HSE06 predicts that Nb4AuZnC2 (P-6m2) has a density of states within about 0.2 eV of the Fermi level of 0.447 states/eV per atom.

WC gives NiSnTe2 (R-3m) a volume of 24 Å³ per atom.

r²SCAN predicts that Ta₂W₂Cu intermetallic (I4/mmm) has a formation energy of 0.1 eV per atom.

MS0 predicts that the lutetium scandium vanadium oxide LuScV₂O₈ (I4̄m2) has a formation energy of -3.1 eV per atom.

AM05 gives the palladium boride Pd₂B (Pnnm) a computed band gap of 0.0 eV.

r²SCAN+SOC gives Zr₃Ti₆CN₂ (C2/m) a volume of 15 Å³ per atom.

PBEsol predicts that the nickel germanide NiGe (P6₃/mmc) (remark: without LO-TO splitting) has a highest zone-center phonon frequency of 323 cm⁻¹.

HSE06 gives In₅GaP₂Sb₄ (Cm) (remark: doubtful: the gap is so narrow that the bands may be inverted) a mean electron effective mass of 0.03 electron masses.